Calculated properties

Task: estimate the r2SCAN result for tetragonal Os3ThNdSi3 (P4/nmm, No. 129) (along: 0 0 1).
Answer: theoretical tensile strength 3.9 GPa and tensile strain at maximum stress 10 %